First-principles data

tetragonal NbPd6Sn (space group No. 123) | r2SCAN meta-GGA | electrons per atom (filled shells, Nb 4d): 3.9 | band centre from the Fermi level (filled shells, Nb 4d): -3.63 eV | electrons per atom (filled shells, Pd 4d): 9.3 | band centre from the Fermi level (filled shells, Pd 4d): -3.56 eV | electrons per atom (filled shells, Sn 5s): 1.4 | band centre from the Fermi level (filled shells, Sn 5s): -8.08 eV
monoclinic Ge2Ir3Sn2 (space group No. 12) | r2SCAN meta-GGA | electrons per atom (filled shells, Ge 4s): 1.5 | band centre from the Fermi level (filled shells, Ge 4s): -8.69 eV | electrons per atom (filled shells, Ge 4p): 2.6 | band centre from the Fermi level (filled shells, Ge 4p): -3.67 eV
shortite C3Ca2Na2O9 | r2SCAN meta-GGA | electrons per atom (filled shells, C 2p): 1.4 | band centre from the valence band top (filled shells, C 2p): -5.88 eV | electrons per atom (filled shells, O 2p): 4.9 | band centre from the valence band top (filled shells, O 2p): -3.06 eV
ZrTiAs2 (space group P-6m2) | r2SCAN meta-GGA | electrons per atom (filled shells, As 4p): 3.8 | band centre from the Fermi level (filled shells, As 4p): -3.76 eV